DFT results

Task: estimate the DFT-r2SCAN result for Hf5Ti4N10 [No. 10].
Answer: cell volume per atom 11.2 Å3/atom

Task: estimate the HSE06, as a correction to r2SCAN result for La2MgGeO6 (11-20) [No. 148] (against: GaAs).
Answer: ionization energy (HSE06) 7.38 eV and electron affinity (EA) from the HSE06 hybrid functional 1.27 eV

Q: What does DFT-r2SCAN give for the (100) surface of Ba4SbI5 [C2/m]?
A: The surface formation energy is 0.10 J m⁻².

Q: What does r2SCAN+U+rVV10 give for Mn3O2(TeO3)2 [No. 5] (remark: the magnetic order is undecided)?
A: The maximum local magnetic moment is 4.12 μ_B, the net magnetization is 0.20 T and the energy by which FM order is favored over the best competing order is -19.5 meV per magnetic atom.